Q: What does r2SCAN meta-GGA give for LaMg2Pd4Al in R-3m?
A: The plasma frequency ω$_p$ is 4.53 eV, the √⟨v_F²⟩ is 5.50 ×10⁵ m/s, the ρλ is 14.3 ×10⁻¹⁶ Ω m², the minimum unscreened plasma frequency is 3.99 eV, the maximum Drude plasma frequency is 4.78 eV and the ρλ product along the best axis is 13.0 ×10⁻¹⁶ Ω m².

Q: What does r2SCAN meta-GGA give for hexagonal Ba$_5$Zn$_5$In in P-6m2?
A: The plasma frequency ω$_p$ is 2.41 eV, the √⟨v_F²⟩ is 3.23 ×10⁵ m/s, the ρλ is 29.8 ×10⁻¹⁶ Ω m², the minimum unscreened plasma frequency is 1.47 eV, the maximum Drude plasma frequency is 2.77 eV and the ρλ product along the best axis is 23.3 ×10⁻¹⁶ Ω m².

Q: What does r2SCAN meta-GGA give for trigonal Y$_3$AsP$_2$ in P-3m1?
A: The plasma frequency ω$_p$ is 1.72 eV, the √⟨v_F²⟩ is 5.85 ×10⁵ m/s, the ρλ is 98.7 ×10⁻¹⁶ Ω m², the minimum unscreened plasma frequency is 1.71 eV, the maximum Drude plasma frequency is 1.73 eV and the ρλ product along the best axis is 98.1 ×10⁻¹⁶ Ω m².

Task: estimate the r2SCAN meta-GGA result for orthorhombic Pd$_6$Au$_5$Al in Cmmm.
Answer: plasma frequency ω$_p$ 5.68 eV, √⟨v_F²⟩ 8.59 ×10⁵ m/s, ρλ 13.6 ×10⁻¹⁶ Ω m², minimum unscreened plasma frequency 5.61 eV, maximum Drude plasma frequency 5.76 eV and ρλ product along the best axis 13.2 ×10⁻¹⁶ Ω m²

Task: estimate the r2SCAN+U result for monoclinic Ag$_3$MnCl$_2$F$_6$ in C2/m.
Answer: plasma frequency ω$_p$ 1.03 eV, √⟨v_F²⟩ 1.47 ×10⁵ m/s, ρλ 71.0 ×10⁻¹⁶ Ω m², minimum unscreened plasma frequency 0.68 eV, maximum Drude plasma frequency 1.36 eV and ρλ product along the best axis 44.7 ×10⁻¹⁶ Ω m²

Q: What does r2SCAN meta-GGA give for tetragonal Ba$_2$Zn$_7$In in P-4m2?
A: The plasma frequency ω$_p$ is 4.51 eV, the √⟨v_F²⟩ is 4.95 ×10⁵ m/s, the ρλ is 13.8 ×10⁻¹⁶ Ω m², the minimum unscreened plasma frequency is 3.73 eV, the maximum Drude plasma frequency is 4.85 eV and the ρλ product along the best axis is 11.4 ×10⁻¹⁶ Ω m².

Q: What does r2SCAN meta-GGA give for tetragonal CaLa$_2$YIr in P4/mmm?
A: The plasma frequency ω$_p$ is 2.95 eV, the √⟨v_F²⟩ is 3.03 ×10⁵ m/s, the ρλ is 19.1 ×10⁻¹⁶ Ω m², the minimum unscreened plasma frequency is 2.84 eV, the maximum Drude plasma frequency is 3.01 eV and the ρλ product along the best axis is 18.6 ×10⁻¹⁶ Ω m².

Q: What does r2SCAN meta-GGA give for cubic MgRhCuZn in F-43m?
A: The plasma frequency ω$_p$ is 6.75 eV, the √⟨v_F²⟩ is 7.96 ×10⁵ m/s and the ρλ is 9.11 ×10⁻¹⁶ Ω m².

Q: What does r2SCAN meta-GGA give for rhombohedral Ca$_3$Au$_2$Ga$_7$ in R-3m?
A: The plasma frequency ω$_p$ is 5.32 eV, the √⟨v_F²⟩ is 7.56 ×10⁵ m/s, the ρλ is 14.1 ×10⁻¹⁶ Ω m², the minimum unscreened plasma frequency is 4.29 eV, the maximum Drude plasma frequency is 5.77 eV and the ρλ product along the best axis is 12.1 ×10⁻¹⁶ Ω m².

Q: What does r2SCAN meta-GGA give for orthorhombic La$_3$Rh$_4$Si$_4$ in Immm?
A: The plasma frequency ω$_p$ is 2.93 eV, the √⟨v_F²⟩ is 3.65 ×10⁵ m/s, the ρλ is 22.1 ×10⁻¹⁶ Ω m², the minimum unscreened plasma frequency is 1.87 eV, the maximum Drude plasma frequency is 3.42 eV and the ρλ product along the best axis is 15.7 ×10⁻¹⁶ Ω m².

Task: estimate the r2SCAN meta-GGA result for tetragonal Sr$_2$Pd$_3$PtSn$_4$ in P-4m2.
Answer: plasma frequency ω$_p$ 4.92 eV, √⟨v_F²⟩ 7.02 ×10⁵ m/s, ρλ 14.5 ×10⁻¹⁶ Ω m², minimum unscreened plasma frequency 3.10 eV, maximum Drude plasma frequency 5.62 eV and ρλ product along the best axis 11.0 ×10⁻¹⁶ Ω m²

Q: What does r2SCAN meta-GGA give for orthorhombic CaIrInSn in Cmc2$_1$?
A: The plasma frequency ω$_p$ is 4.46 eV, the √⟨v_F²⟩ is 6.53 ×10⁵ m/s, the ρλ is 16.6 ×10⁻¹⁶ Ω m², the minimum unscreened plasma frequency is 3.27 eV, the maximum Drude plasma frequency is 5.04 eV and the ρλ product along the best axis is 13.2 ×10⁻¹⁶ Ω m².

Task: estimate the r2SCAN meta-GGA result for TiNbGe2As2 in P4mm.
Answer: plasma frequency ω$_p$ 3.33 eV, √⟨v_F²⟩ 4.97 ×10⁵ m/s, ρλ 23.5 ×10⁻¹⁶ Ω m², minimum unscreened plasma frequency 1.90 eV, maximum Drude plasma frequency 3.85 eV and ρλ product along the best axis 18.0 ×10⁻¹⁶ Ω m²

Task: estimate the r2SCAN meta-GGA result for trigonal Sr$_3$Ni$_2$Cu$_2$As$_4$ in P-3m1.
Answer: plasma frequency ω$_p$ 2.89 eV, √⟨v_F²⟩ 4.36 ×10⁵ m/s, ρλ 27.5 ×10⁻¹⁶ Ω m², minimum unscreened plasma frequency 0.20 eV, maximum Drude plasma frequency 3.54 eV and ρλ product along the best axis 18.4 ×10⁻¹⁶ Ω m²

Q: What does r2SCAN meta-GGA give for orthorhombic HfNiCu in Cmmm?
A: The plasma frequency ω$_p$ is 4.13 eV, the √⟨v_F²⟩ is 5.24 ×10⁵ m/s, the ρλ is 16.0 ×10⁻¹⁶ Ω m², the minimum unscreened plasma frequency is 3.53 eV, the maximum Drude plasma frequency is 4.51 eV and the ρλ product along the best axis is 14.5 ×10⁻¹⁶ Ω m².

Q: What does r2SCAN meta-GGA give for tetragonal Sc$_3$As$_2$ in P4/m?
A: The plasma frequency ω$_p$ is 1.93 eV, the √⟨v_F²⟩ is 2.14 ×10⁵ m/s, the ρλ is 30.1 ×10⁻¹⁶ Ω m², the minimum unscreened plasma frequency is 1.39 eV, the maximum Drude plasma frequency is 2.71 eV and the ρλ product along the best axis is 15.7 ×10⁻¹⁶ Ω m².

Task: estimate the r2SCAN+rVV10 result for rhombohedral Ca$_2$LaCu$_2$Ge$_2$ in R-3m.
Answer: plasma frequency ω$_p$ 2.77 eV, √⟨v_F²⟩ 3.52 ×10⁵ m/s, ρλ 24.1 ×10⁻¹⁶ Ω m², minimum unscreened plasma frequency 2.49 eV, maximum Drude plasma frequency 2.89 eV and ρλ product along the best axis 22.3 ×10⁻¹⁶ Ω m²

Task: estimate the r2SCAN meta-GGA result for Hf2TiNi3PdAs4 in Pm.
Answer: plasma frequency ω$_p$ 0.97 eV, √⟨v_F²⟩ 2.06 ×10⁵ m/s, ρλ 121 ×10⁻¹⁶ Ω m², minimum unscreened plasma frequency 0.76 eV, maximum Drude plasma frequency 1.11 eV and ρλ product along the best axis 95.2 ×10⁻¹⁶ Ω m²

Q: What does r2SCAN meta-GGA give for cubic Y$_4$AuGa$_{12}$ in Im-3m?
A: The plasma frequency ω$_p$ is 4.06 eV, the √⟨v_F²⟩ is 6.18 ×10⁵ m/s and the ρλ is 20.2 ×10⁻¹⁶ Ω m².

Q: What does r2SCAN+rVV10 give for monoclinic Rb$_2$CuTe$_2$ in C2/m?
A: The plasma frequency ω$_p$ is 2.09 eV, the √⟨v_F²⟩ is 4.54 ×10⁵ m/s, the ρλ is 53.1 ×10⁻¹⁶ Ω m², the minimum unscreened plasma frequency is 0.20 eV, the maximum Drude plasma frequency is 3.55 eV and the ρλ product along the best axis is 18.3 ×10⁻¹⁶ Ω m².

Q: What does r2SCAN meta-GGA give for monoclinic Y$_2$NiRh in P2$_1$/m?
A: The plasma frequency ω$_p$ is 3.80 eV, the √⟨v_F²⟩ is 4.43 ×10⁵ m/s, the ρλ is 16.2 ×10⁻¹⁶ Ω m², the minimum unscreened plasma frequency is 3.16 eV, the maximum Drude plasma frequency is 4.11 eV and the ρλ product along the best axis is 14.1 ×10⁻¹⁶ Ω m².

Q: What does r2SCAN meta-GGA give for monoclinic Y$_2$NiSi in P2$_1$/m?
A: The plasma frequency ω$_p$ is 2.00 eV, the √⟨v_F²⟩ is 3.19 ×10⁵ m/s, the ρλ is 42.9 ×10⁻¹⁶ Ω m², the minimum unscreened plasma frequency is 1.02 eV, the maximum Drude plasma frequency is 2.51 eV and the ρλ product along the best axis is 28.9 ×10⁻¹⁶ Ω m².

Task: estimate the r2SCAN meta-GGA result for cubic Rb$_4$PbPa$_3$O$_{12}$ in Im-3m.
Answer: plasma frequency ω$_p$ 1.58 eV, √⟨v_F²⟩ 1.72 ×10⁵ m/s, ρλ 38.1 ×10⁻¹⁶ Ω m² and transport spin polarisation -96 %

Q: What does r2SCAN meta-GGA give for orthorhombic FeCo in Amm2?
A: The plasma frequency ω$_p$ is 6.88 eV, the √⟨v_F²⟩ is 6.17 ×10⁵ m/s, the ρλ is 8.27 ×10⁻¹⁶ Ω m², the minimum unscreened plasma frequency is 6.72 eV, the maximum Drude plasma frequency is 6.97 eV and the ρλ product along the best axis is 7.72 ×10⁻¹⁶ Ω m².

Task: estimate the r2SCAN meta-GGA result for Y2Ni3GaGe4 in P-4m2.
Answer: plasma frequency ω$_p$ 4.47 eV, √⟨v_F²⟩ 5.92 ×10⁵ m/s, ρλ 15.5 ×10⁻¹⁶ Ω m², minimum unscreened plasma frequency 3.00 eV, maximum Drude plasma frequency 5.05 eV and ρλ product along the best axis 12.5 ×10⁻¹⁶ Ω m²

Q: What does r2SCAN meta-GGA give for cubic MnFeRuGe in F-43m?
A: The plasma frequency ω$_p$ is 3.23 eV, the √⟨v_F²⟩ is 2.93 ×10⁵ m/s and the ρλ is 15.1 ×10⁻¹⁶ Ω m².

Task: estimate the r2SCAN meta-GGA result for cubic ZrFe$_4$Ir in F-43m.
Answer: plasma frequency ω$_p$ 3.30 eV, √⟨v_F²⟩ 2.69 ×10⁵ m/s, ρλ 13.9 ×10⁻¹⁶ Ω m² and transport spin polarisation 19 %

Task: estimate the r2SCAN meta-GGA result for tetragonal TiFePd$_{14}$ in P4/mmm.
Answer: plasma frequency ω$_p$ 4.16 eV, √⟨v_F²⟩ 3.44 ×10⁵ m/s, ρλ 12.0 ×10⁻¹⁶ Ω m², minimum unscreened plasma frequency 3.76 eV, maximum Drude plasma frequency 4.35 eV and ρλ product along the best axis 11.2 ×10⁻¹⁶ Ω m²

Q: What does r2SCAN meta-GGA give for orthorhombic TiRuPt in Amm2?
A: The plasma frequency ω$_p$ is 4.39 eV, the √⟨v_F²⟩ is 3.90 ×10⁵ m/s, the ρλ is 10.6 ×10⁻¹⁶ Ω m², the minimum unscreened plasma frequency is 3.09 eV, the maximum Drude plasma frequency is 5.35 eV and the ρλ product along the best axis is 7.40 ×10⁻¹⁶ Ω m².

Task: estimate the r2SCAN+rVV10 result for orthorhombic Ba$_2$AgBi$_3$ in Pmm2.
Answer: plasma frequency ω$_p$ 2.49 eV, √⟨v_F²⟩ 5.07 ×10⁵ m/s, ρλ 42.0 ×10⁻¹⁶ Ω m², minimum unscreened plasma frequency 2.12 eV, maximum Drude plasma frequency 2.91 eV and ρλ product along the best axis 30.8 ×10⁻¹⁶ Ω m²

Task: estimate the r2SCAN meta-GGA result for rhombohedral LaCu$_2$Ga in R-3m.
Answer: plasma frequency ω$_p$ 4.81 eV, √⟨v_F²⟩ 5.12 ×10⁵ m/s, ρλ 12.4 ×10⁻¹⁶ Ω m², minimum unscreened plasma frequency 3.56 eV, maximum Drude plasma frequency 5.33 eV and ρλ product along the best axis 10.9 ×10⁻¹⁶ Ω m²

Q: What does r2SCAN meta-GGA give for tetragonal La$_5$SnSi$_2$ in I4/mcm?
A: The plasma frequency ω$_p$ is 1.89 eV, the √⟨v_F²⟩ is 2.36 ×10⁵ m/s, the ρλ is 35.7 ×10⁻¹⁶ Ω m², the minimum unscreened plasma frequency is 1.63 eV, the maximum Drude plasma frequency is 2.00 eV and the ρλ product along the best axis is 31.2 ×10⁻¹⁶ Ω m².